Computed values

Formula  Case  Method  Remark  Result
interstitial Cl in amorphous InGaZnO4  at a site where it rests at charge -1 as a chloride ion, with Cl bonded to Zn at 2.48 Å, Zn at 2.55 Å, Zn at 2.57 Å, Fermi level at the conduction band minimum, against ½Cl2  DD-PBE0  a learned potential made the glass; not checked against measurements; one site in one model  formation energy (charge -1) -0.82 eV
MoO(C2H5)F3 adsorbed on Mo(110)  -  optB88-vdW//rev-vdW-DF2  the same calculation in rev-vdW-DF2 missed its lab check; some starts fell apart, so it may be short-lived  formation energy (against Mo(s), CH4(g), HF(g), H2O(g) and H2(g)) -3.53 eV
OSiO/Ru(10-15)  -  RPBE//rev-vdW-DF2  the same calculation in rev-vdW-DF2 missed its lab check  formation energy (against H2O(g), SiH4(g) and H2(g)) -2.31 eV
fluorine-on-oxygen substitutional defect in amorphous indium-gallium-zinc oxide (In:Ga:Zn molar ratio of 2:1:1)  O position with first-shell Zn at 1.91, 1.95 Å and In at 2.13, 2.14 Å in the undefected host, EF at the CB minimum, (1/2)F2 and (1/2)O2 as energy references  DFT (r2SCAN)  a learned potential made the glass; not checked against measurements; one site in one model; may include the glass's own relaxation  formation energy (charge +1) -0.70 eV